Calculated properties

Formula & Symmetry & Functional & Remark & Lowest optical phonon at the zone centre (negative if imaginary) [cm⁻¹] \\
\hline
Br$_{2}$Cl$_{3}$Tl$_{5}$ & C2/m, no. 12 & PET-OMat-S (machine-learned potential) & - & 13.16 \\
Al$_{4}$AsSb$_{3}$ & P3m1, no. 156 & MACE-MPA-0 (machine-learned potential) & - & 42.98 \\
GdLa2O3 & P-3m1 & SevenNet-l3i5 (machine-learned potential) & - & 70.84 \\
Cr2Rh3 & I4/mmm & PET-OMat-S (machine-learned potential) & - & 107.9 \\
Al$_{2}$Sc$_{2}$Zn & P4/mbm, no. 127 & PET-OMat-S (machine-learned potential) & - & 46.23 \\
Hf2WTiO8 & Cmm2 & PBEsol & - & 88.56 \\
BaIr$_{2}$Sn$_{2}$ & Fddd, no. 70 & PBEsol & - & 20.00 \\
Al$_{2}$GeO$_{5}$ & Cmcm, no. 63 & MACE-MPA-0 (machine-learned potential) & - & 149.6 \\
BCaIr & C2/m, no. 12 & PET-OMAD-S (machine-learned potential) & doubtful & 53.70 \\
As$_{2}$BeK$_{2}$Rb$_{2}$ & R$\bar{3}$m, no. 166 & PBEsol & - & 33.71 \\
MoV & P4/nmm, no. 129 & MACE-MPA-0 (machine-learned potential) & - & 157.1 \\
N$_{5}$TiVZr$_{3}$ & Imm2, no. 44 & MACE-MPA-0 (machine-learned potential) & not the ground state & 76.18 \\
Mg$_{2}$ScY$_{3}$ & P4/mmm, no. 123 & PBEsol & - & 67.11 \\
TiNbSi4 & C2/m & PET-OMAD-S (machine-learned potential) & - & 149.9 \\
Ga$_{2}$MnPd$_{3}$ & P4/mmm, no. 123 & PET-OMat-S (machine-learned potential) & - & 56.82 \\
Co2CuAl3 & P4/mmm & PBEsol & - & 136.1 \\
Sr2BiF2 & I4/mmm & PET-MAD-S 1.6 (machine-learned potential) & - & 69.76 \\
C$_{2}$SSc$_{4}$Se & P$\bar{6}$m2, no. 187 & MACE-MPA-0 (machine-learned potential) & - & 107.8 \\
PSc$_{3}$Te & P2$_{1}$/m, no. 11 & PET-MAD-S 1.6 (machine-learned potential) & - & 83.62 \\
Al$_{6}$Cu$_{7}$ & R$\bar{3}$m, no. 166 & PET-OMat-S (machine-learned potential) & - & 49.47 \\
FeMoNiPt & I$\bar{4}$m2, no. 119 & MACE-MPA-0 (machine-learned potential) & - & 134.6 \\
Co$_{2}$Ru$_{5}$ & R$\bar{3}$m, no. 166 & PBEsol & - & 71.39 \\
Fe$_{2}$Ir$_{3}$ & R$\bar{3}$m, no. 166 & PET-OMat-S (machine-learned potential) & - & 55.75 \\
Ba$_{3}$Ca$_{2}$Sr & P4/mmm, no. 123 & PET-OMat-S (machine-learned potential) & - & 41.86 \\
Mn2CrCGe & I4/mcm & SevenNet-l3i5 (machine-learned potential) & - & 41.55 \\
CaYIr2Ga & Imm2 & PET-OMAD-S (machine-learned potential) & - & 87.81 \\
Co$_{2}$FeNi$_{2}$ & R$\bar{3}$m, no. 166 & PBEsol & - & 93.75 \\
Ta2MoO6 & P42/mnm & PBEsol & - & 67.33 \\
AgCa$_{5}$ & P4/mmm, no. 123 & PBEsol & - & 54.25 \\
Se$_{3}$Tl$_{2}$Zr & P2$_{1}$/m, no. 11 & PET-OMAD-S (machine-learned potential) & - & 28.07 \\
SrIn2SnO6 & R-3 & PBEsol & - & 103.4 \\
stannite-type Cu$_{2}$GeHgTe$_{4}$ & - & SevenNet-l3i5 (machine-learned potential) & - & 35.01 \\